{"compound": "Ti5Ir6Al", "space_group": "Immm", "method": "DFT-r2SCAN", "⟨V_Bader⟩(Ti) [Å^3]": 8.9, "⟨V_Bader⟩(Ir) [Å^3]": 21.1, "⟨V_Bader⟩(Al) [Å^3]": 4.6}
{"compound": "barium phosphide", "space_group": "I-42d", "method": "r²SCAN+rVV10 shifted to the HSE06 gap", "long-wavelength index of refraction": 3.04, "optical dielectric constant": 9.22, "RI at 589 nm": 3.50, "static electronic birefringence": 0.247, "birefringence at 589 nm": 0.021, "direct absorption edge (α = 1 μm⁻¹) [eV]": 0.88}
{"compound": "IrInSn2", "space_group": "Cmcm", "method": "DFT-r2SCAN", "Sn 5s electron count per atom (filled states)": 1.4, "normalized first moment of the occupied Sn 5s projected density of states about E_F [eV]": -7.95, "Sn 5p electron count per atom (filled states)": 2.5, "normalized first moment of the occupied Sn 5p projected density of states about E_F [eV]": -4.37}
{"compound": "ordered Ga1.5Al0.5O3", "space_group": "R-3", "method": "DFT-r2SCAN", "electron effective mass m* [m0]": 0.30}
{"compound": "La8CuAl2", "space_group": "C2/m", "method": "DFT-r2SCAN", "imaginary part of the interband dielectric function at 3 eV": 9.8, "imaginary part of the interband dielectric function at 5 eV": 4.8}
{"compound": "Zr6TiIn5", "space_group": "P2/m", "method": "DFT-r2SCAN", "elastic modulus c44 [GPa]": 43.2, "elastic modulus c55 [GPa]": 32.6, "elastic modulus c66 [GPa]": 60.1, "elastic modulus c15 [GPa]": -21.5, "elastic modulus c25 [GPa]": 8.4, "elastic modulus c35 [GPa]": 10.9}
{"compound": "Mn3Al5", "space_group": "I4/mmm", "method": "DFT-r2SCAN", "avg. Bader charge (Mn) [e]": -0.58, "avg. Bader charge (Al) [e]": 0.35}
{"compound": "SrAu3Si2", "space_group": "C2/m", "method": "DFT-r2SCAN", "avg. Bader charge (Sr) [e]": 1.43, "avg. Bader charge (Au) [e]": -0.77, "avg. Bader charge (Si) [e]": 0.44}
{"compound": "Ti3SnH", "space_group": "Pm-3m", "method": "DFT-r2SCAN", "Ti 3d electron count per atom (filled states)": 3.0, "normalized first moment of the occupied Ti 3d projected density of states about E_F [eV]": -1.42, "Sn 5s electron count per atom (filled states)": 1.3, "normalized first moment of the occupied Sn 5s projected density of states about E_F [eV]": -8.23, "Sn 5p electron count per atom (filled states)": 3.4, "normalized first moment of the occupied Sn 5p projected density of states about E_F [eV]": -3.08}
{"compound": "MgCo5MnO12", "space_group": "P1", "method": "r²SCAN+U+rVV10", "Curie–Weiss temperature [K]": -34, "width of the magnon spectrum [meV]": 50}
{"compound": "Ba2YAlTe5", "space_group": "Cmc21", "method": "r²SCAN + spin-orbit coupling", "valence-band spin splitting [meV]": 0.00, "linear spin-splitting coefficient for holes [eV Å]": 0.06, "spin splitting of the conduction band [meV]": 0.00}
{"compound": "CaLaCuSeS2", "space_group": "Cmcm", "method": "DFT-r2SCAN", "⟨V_Bader⟩(Ca) [Å^3]": 14.5, "⟨V_Bader⟩(La) [Å^3]": 21.0, "⟨V_Bader⟩(Cu) [Å^3]": 14.1, "⟨V_Bader⟩(Se) [Å^3]": 32.4, "⟨V_Bader⟩(S) [Å^3]": 30.8}
{"compound": "Ca4Ce3NpN8", "space_group": "R-3m", "system": "237Np Mössbauer spectroscopy", "method": "DFT-r2SCAN", "Np Mössbauer shift δ (w.r.t. NpAl2) [mm/s]": -12}
{"compound": "Cu2Au8Ga", "space_group": "C2/m", "method": "DFT-r2SCAN", "Cu–Au nearest-neighbor distance [Å]": 2.65, "Au–Ga nearest-neighbor distance [Å]": 2.67}
{"compound": "LaCu2Al", "space_group": "P6_3/mmc", "method": "DFT-r2SCAN", "La 5d electron count per atom (filled states)": 2.2, "normalized first moment of the occupied La 5d projected density of states about E_F [eV]": -2.05, "La 4f electron count per atom (filled states)": 0.1, "normalized first moment of the occupied La 4f projected density of states about E_F [eV]": -1.83, "Cu 3d electron count per atom (filled states)": 9.7, "normalized first moment of the occupied Cu 3d projected density of states about E_F [eV]": -3.46}
{"compound": "CuMnSe2", "space_group": "P-4m2", "method": "DFT-r2SCAN", "imaginary part of the interband dielectric function at 3 eV": 5.8, "imaginary part of the interband dielectric function at 5 eV": 5.0}